Computed values

Task: estimate the r²SCAN ΔSCF on r²SCAN+rVV10 geometries result for a C atom (bonded to 2 H, C and Al; C-C 1.53 Å, C-Al 1.98 Å) of intact adsorbed AlEt3 on low-cristobalite SiO₂ (101) facet carrying trimethylsilyloxy groups at 2.4/nm² and OH at 2.4/nm² (θ = 0.61 nm⁻²) (remark: its lab check passed, but had no case like this; one of several forms of this termination).
Answer: BE(C 1s) relative to E_vac of the surface prior to adsorption (single-line experimental calibration) 287.89 eV

Task: estimate the DD-PBE0 on HSE06 geometries result for substitutional Ti in cubic diamond (carbon) (charge -1, spin 1/2, about D2d symmetry, nucleus: C with 4 C at 1.53 to 1.55 Å, 4.37 Å from the atom with the most spin, mean of 8 alike).
Answer: ¹³C isotropic hyperfine parameter a_iso 3.40 MHz, ¹³C anisotropic hyperfine parameter b (A∥ = a + 2b) 0.23 MHz and N↑ − N↓ in the atom's Voronoi cell 0.001 electrons

Task: estimate the PBE0-D3(BJ) on r²SCAN+rVV10 geometries result for the reaction Si-O + NH3 → Si-NH2 + H-O of one molecule with one Si-O bond in amorphous-phase Si₄O₅N₂ (breaking one 1.67 Å bond picked so that both TS and product lie low in energy, where the target Si bonds to 3 O and 1 N and the outgoing O has 2 bonds to Si meeting at 91°) (remark: a learned potential made the glass; the molecule is no longer intact at the start).
Answer: calculated supercell band gap at Γ with the unreacted molecule nearby 5.54 eV

Q: What does HSE06 (partly with r²SCAN force constants) + T-matrix and Boltzmann transport give for F on the O site in monoclinic gallium(III) oxide (O site, CN = 3, incl. 2 Ga_oct, q = +1, N_def = 1×10^20 cm^-3, free-carrier scattering omitted) (remark: the same calculation in r2SCAN missed its lab check on dopants that give free carriers; the longest shear waves are probably too slow)?
A: The average defect scattering rate of 1 THz phonons from mass contrast alone is 0.00014 ns⁻¹.

Task: estimate the LAK result for Nb5Ga13 [Cmmm] (r2SCAN structure, axes c < a < b).
Answer: average carrier speed at the Fermi level 4.69 ×10⁵ m/s

Task: estimate the r²SCAN + T-matrix and Boltzmann transport result for C on the In site in indium(III) phosphide (InP) (+1 charge state, 1 × 10²⁰ defects per cm³, excluding phonon scattering by free carriers) (remark: this method missed its lab check on dopants that give free carriers).
Answer: lattice thermal conductivity κ_L at 300 K in the mass-only approximation for defect scattering 33.5 W/mK

Q: What does rev-vdW-DF2 give for pyridine adsorbed on Ir(111), with a quarter layer of O in fcc hollows (2×2) (coverage 0.98 per nm², reacted: split into C5H4N (on Ir and O) and H (on Ir), 1 C-H bond opened) (remark: not checked against measurements; other products may be lower)?
A: The energy of reactive adsorption from the gas phase, negative for exothermic adsorption is -2.15 eV.

Task: estimate the scalar-relativistic r²SCAN result for an isolated neutral Fe–Sb atom pair (lowest electronic state found, classical scattering, repulsive part of the potential, vs. center-of-mass energy) (remark: not checked against measurements).
Answer: cross section for momentum transfer at an energy of 100 eV 4.45 Å², cross section for momentum transfer at an energy of 300 eV 2.79 Å², cross section for momentum transfer at an energy of 1000 eV 1.48 Å² and cross section for momentum transfer at an energy of 3000 eV 0.785 Å²

Q: What does r²SCAN+rVV10 give for the reaction Ru(tmm)(CO)3 → C7H5O3Ru* + H* (by C-H scission; Ru(tmm)(CO)3 = tricarbonyl(trimethylenemethane)ruthenium) at a full inhibitor layer of thiophene (bound by thiophene → C4H4S*; 2.5 per nm²), less one molecule per cell, on Ru(0001) (clean surface) (simulation cell cross-section 1.57 nm²) (remark: not checked against measurements; the top may be a constrained point on the way into the layer)?
A: The ΔE_TS (vs. separated reactants) is -0.59 eV and the ΔE_TS, inhibited minus uninhibited surface, each at its best site is 3.04 eV.

Task: estimate the PBEsol result for monoclinic P21/c ZrO₂ co-doped with Al (12.5%) and Nb (12.5%) on the cation sublattice (zero stress, one Zr₂₄Al₄Nb₄O₆₄ special quasirandom structure (SQS)) (remark: not checked against measurements).
Answer: calculated E_g (counting any defect levels) 2.90 eV

Task: estimate the B3LYP-D4/C-PCM result for the third intermediate in the aqueous cleavage of the Si-N bond of Si(OH)2-NH in the ring Si(OH)2NH(SiH2NH)3 (a cluster model of silicon nitride) by HF2⁻ (3 further explicit waters, etchant at 1 mol/L, associative path; at this point: adduct).
Answer: Si–N_LG distance (LG: leaving group) 2.010 Å, interatomic distance between Si and F in the new bond 1.735 Å and entering group–reaction centre–leaving group bond angle 176 deg

Q: What does LDA on r²SCAN+rVV10 geometries give for a free-standing HfO₂ slab (parent phase: monoclinic P21/c, orientation: (101), cation layers: 8) (H₂O uptake: 2 per 41 Å² per face) (remark: not checked against measurements; sensitive to the arrangement of H)?
A: The abs(E_vac(top face) − E_vac(bottom face)) is 0.01 eV.

Task: estimate the rev-vdW-DF2 result for the reaction CH3C(CH)CH2* + O* → CH3C(CH)CH* + OH* on W(110).
Answer: carbon-hydrogen distance in the activated complex (bond being broken) 1.52 Å, d(H–O) at the transition state for the incipient bond 1.21 Å, abs(ν_imag) at the TS, rigid slab 1306 1/cm, total net Bader charge of the adsorbed species in the TS geometry -1.97 e and zero-point vibrational energy correction to the forward reaction barrier -0.10 eV

Task: estimate the RPBE//rev-vdW-DF2 result for the reaction cyclo[CH2CHCHCHCHCH]* → C6H6* + H* on Mo/N-terminated β-Mo2N(001).
Answer: activation barrier relative to the adsorbed reactant 0.29 eV

Task: estimate the HSE06 (partly with r²SCAN force constants) + T-matrix and Boltzmann transport result for Se on the N site in beta-silicon nitride (+1 charged defects on the threefold-axis N site (2c), 1×10^20 per cm³, phonon scattering by free carriers not included) (remark: the same calculation in r2SCAN missed its lab check on dopants that give free carriers; the defect's scattering is probably a little low; this method makes the pure crystal's conductivity far too high).
Answer: average phonon-defect scattering rate at 2 THz 1.6 ns⁻¹, average phonon-defect scattering rate at 3 THz 34 ns⁻¹, average phonon-defect scattering rate at 4 THz 250 ns⁻¹, average phonon-defect scattering rate at 6 THz 140 ns⁻¹, average phonon-defect scattering rate at 8 THz 100 ns⁻¹ and average phonon-defect scattering rate at 12 THz 110 ns⁻¹

Q: What does r²SCAN + defect scattering theory give for interstitial Zr in CoSi2 [Fm-3m] (remark: not checked against measurements)?
A: The dρ_0/dc (c → 0) is 6.62 μΩ cm per at.%.

Task: estimate the TASK on r²SCAN geometries result for Si3Ge (P-4m2) with As on 1.56% of the Ge sites (1.9×10²⁰ cm⁻³) (ordered alloy, periodic array of neutral dopants, at the undoped r2SCAN lattice, no spin-orbit coupling) (remark: not checked against measurements).
Answer: host-core-aligned shift of the valence band maximum (VBM) with doping -0.012 eV, spectral weight retained by the valence band edge 99 %, fraction of the valence band edge state on arsenic 0.3 %, host-core-aligned shift of the conduction band minimum (CBM) with doping -0.055 eV, unfolded spectral weight of the conduction band minimum 97 % and projection of the CBM state onto As 2.0 %

Q: What does r²SCAN give for an In atom (neighbours O at 2.16, 2.17, 2.18, 2.19, 2.21 and 2.21 Å; nearest metal Ga at 2.96 Å; 3.85 Å from the defect) at interstitial H (charge 0; as H on metal; nearest metals Zn at 1.8 Å, Zn at 2.3 Å, In at 3.2 Å, Ga at 3.2 Å and In at 3.3 Å) in amorphous InGaZnO4 (remark: a learned potential made the glass; the structure isn't a minimum in HSE06; this method's Ga and In couplings were 30 to 70% too small in two measured radicals; the isotropic part lacks core polarization; this form is never the stable one in HSE06)?
A: The ¹¹⁵In hyperfine tensor average (A_xx + A_yy + A_zz)/3 is -15.9 MHz, the principal ¹¹⁵In hyperfine coupling constant of least magnitude is -15.4 MHz, the principal hyperfine parameter A_ii of ¹¹⁵In (second largest in magnitude) is -16.0 MHz and the strongest principal hyperfine coupling to the indium-115 nucleus is -16.3 MHz.

Q: What does RPBE on r²SCAN geometries give for Mn on the W site in tungsten mononitride (WN) [Pm-3m, cubic] (chemical-potential range limited by precipitation of the pure elements or by vacancies forming spontaneously, without other compounds as competing phases) (remark: not checked against measurements)?
A: The E_sol(Mn), W-rich, μ_Mn = E_bulk(Mn) is 0.84 eV and the E_sol(Mn), N-rich, μ_Mn = E_bulk(Mn) is 0.37 eV.

Task: estimate the r²SCAN-D4//ωB97X-D3(BJ) result for the gas-phase dissociative electron attachment e⁻ + SiEt(OMe)3 → Si(OMe)3 + C2H5⁻ (remark: not checked against measurements).
Answer: thermochemical threshold at 0 K 4.02 eV

Task: estimate the DD-RSH-CAM result for Pb on the Bi site in Aurivillius-phase SBT [Cmc2₁, orthorhombic] (remark: this charge state isn't settled).
Answer: nearest-neighbour distance d_NN of Pb (neighbour: O), charge +1 2.08 Å, off-centre displacement of the Pb atom at charge +1 0.32 Å, nearest-neighbour distance d_NN of Pb (neighbour: O), charge -1 2.34 Å and off-centre displacement of the Pb atom at charge -1 0.18 Å

Q: What does r²SCAN give for interstitial Li in a bond-switching model of normal-density amorphous SiO₂ (E_F = (E_VBM + E_CBM)/2) (remark: not checked against measurements; the glass is a bond-switching model)?
A: The thermodynamically stable charge state is 1 e.

Q: What does CCSD(T)//ωB97X-D3(BJ) give for the gas-phase dissociative electron attachment e⁻ + InH2(OMe) → InH(OMe) + H⁻ (remark: not checked against measurements)?
A: The thermochemical threshold at 0 K is 2.24 eV.

Q: What does r²SCAN+rVV10 give for SiH₃Cl on the 2×1 reconstructed Si(100) surface terminated by one Cl per dimer atom (molecularly adsorbed at 0.85 per nm²)?
A: The adsorbate net charge from Bader analysis is 0.00 e and the change in vacuum level on adsorption is 0.00 eV.